triclinic In₂SeS in No. 1 by vdW-DF3-opt2 (remark: doubtful: it includes the strain energy of another functional's geometry) -> InSe–InS mixing energy (C2/m endmembers as reference) 6.400 meV per atom
triclinic In₄SeS₃ in No. 1 by r2SCAN+D4 (remark: doubtful: it includes the strain energy of another functional's geometry) -> InSe–InS mixing energy (C2/m endmembers as reference) 3.705 meV per atom